Simulation summary

DFT-r2SCAN gives Co0.68B0.21Ni0.11 metallic glass (remark: a learned potential made the glass) a mass density of 8.356 g cm⁻³, an average atomic coordination of 12.0, a mean nearest-neighbour bond distance of 2.393 Å and a ΔE_f of 0.0361 eV atom⁻¹.

r2SCAN+rVV10 predicts that a-Zn0.74Si0.14W0.12O1.38 (remark: a learned potential made the glass) has a mass density of 5.508 g cm⁻³, an elastic modulus (E) of 85.9 GPa, a cation coordination number (mean) of 4.39, a mean nearest-neighbour bond distance of 1.922 Å and a ΔE_f of -1.97 eV atom⁻¹.

r2SCAN+rVV10 predicts that a-Te0.5Ge0.36Se0.14 (remark: a learned potential made the glass) has a mass density of 5.174 g cm⁻³, an elastic modulus (E) of 20.3 GPa, an average atomic coordination of 2.74, a mean nearest-neighbour bond distance of 2.606 Å and a ΔE_f of 0.00342 eV atom⁻¹.

a learned potential predicts that a-Te0.451As0.27Sb0.18Se0.099 has a mass density of 5.509 g cm⁻³, a number density of 30.86 atoms/nm³ and an average coordination number Z of 2.733.

r2SCAN+rVV10 predicts that a-Se0.7Sb0.25As0.05 (remark: a learned potential made the glass) has a mass density of 4.938 g cm⁻³, an elastic modulus (E) of 16.9 GPa, a mean nearest-neighbour bond distance of 2.564 Å and a ΔE_f of -0.0893 eV atom⁻¹.

r2SCAN+rVV10 gives amorphous silicon zirconium oxynitride (Si0.95Zr0.05O0.528N0.981) (remark: a learned potential made the glass) a mass density of 3.043 g cm⁻³, an elastic modulus (E) of 193 GPa, a cation coordination number (mean) of 4.11, a mean nearest-neighbour bond distance of 1.743 Å and a ΔE_f of -1.67 eV atom⁻¹.

r2SCAN+rVV10 predicts that a-Pb0.5Ba0.2Bi0.1Te0.2O1.25 (remark: a learned potential made the glass) has a mass density of 7.045 g cm⁻³, an elastic modulus (E) of 31.0 GPa, a cation coordination number (mean) of 4.45, a mean nearest-neighbour bond distance of 2.366 Å and a ΔE_f of -1.56 eV atom⁻¹.

r2SCAN+rVV10 predicts that a-Zr0.5Bi0.41Te0.09O1.79 (remark: a learned potential made the glass) has a mass density of 6.764 g cm⁻³, an elastic modulus (E) of 75.3 GPa, a cation coordination number (mean) of 5.74, a mean nearest-neighbour bond distance of 2.186 Å and a ΔE_f of -2.54 eV atom⁻¹.

r2SCAN+rVV10 gives amorphous Si65La35 oxide (remark: a learned potential made the glass) a mass density of 3.983 g cm⁻³, an elastic modulus (E) of 73.7 GPa, a cation coordination number (mean) of 5.07, a mean nearest-neighbour bond distance of 2.056 Å and a ΔE_f of -3.28 eV atom⁻¹.

r2SCAN+rVV10 gives amorphous Ti50Bi25Pb25 oxide (remark: a learned potential made the glass) a mass density of 6.635 g cm⁻³, an elastic modulus (E) of 62.5 GPa, a cation coordination number (mean) of 5.47, a mean nearest-neighbour bond distance of 2.173 Å and a ΔE_f of -2.45 eV atom⁻¹.

r2SCAN+rVV10 predicts that a-Ti0.61Bi0.39O1.8 (remark: a learned potential made the glass) has a mass density of 6.209 g cm⁻³, an elastic modulus (E) of 87.1 GPa, a cation coordination number (mean) of 5.71, a mean nearest-neighbour bond distance of 2.106 Å and a ΔE_f of -2.64 eV atom⁻¹.

a learned potential gives amorphous silicon tantalum lanthanum oxynitride (Si0.43Ta0.37La0.2O1.042N0.695) a mass density of 5.772 g cm⁻³, a number density of 71.42 atoms/nm³ and a mean coordination number (CN) of cations of 5.185.

r2SCAN+rVV10 predicts that a-La0.74Zr0.26O1.63 (remark: a learned potential made the glass) has a mass density of 6.035 g cm⁻³, an elastic modulus (E) of 87.2 GPa, a cation coordination number (mean) of 6.49, a mean nearest-neighbour bond distance of 2.387 Å and a ΔE_f of -3.70 eV atom⁻¹.

a learned potential predicts that a-S0.5Ge0.35Ga0.15 has a mass density of 3.591 g cm⁻³, a number density of 41.66 atoms/nm³ and an average coordination number Z of 3.10.

r2SCAN+rVV10 predicts that a-As0.4Te0.35Sb0.25 (remark: a learned potential made the glass) has a mass density of 5.574 g cm⁻³, an elastic modulus (E) of 23.5 GPa, an average atomic coordination of 2.76, a mean nearest-neighbour bond distance of 2.710 Å and a ΔE_f of 0.0771 eV atom⁻¹.

r2SCAN+rVV10 gives amorphous Hf66Al19Si15 oxynitride with 50% N (remark: a learned potential made the glass) a mass density of 8.002 g cm⁻³, an elastic modulus (E) of 162 GPa, a cation coordination number (mean) of 5.33, a mean nearest-neighbour bond distance of 2.046 Å and a ΔE_f of -2.49 eV atom⁻¹.